Calculated properties

| Compound | Symmetry | Functional | net spin moment [Bohr magnetons per atom] |
|---|---|---|---|
| Sc5Tl3 | P63/mcm | DFT-PBEsol | 0.00 |
| Cs-Au-Bi compound Cs2AuBi | #63 | r²SCAN+rVV10 | 0.00 |
| calcium tungsten arsenide CaWAs2 | #194 | DFT-r2SCAN | 0.00 |
| CuAu2Sn3Sb3 | R3m | DFT-r2SCAN | 0.00 |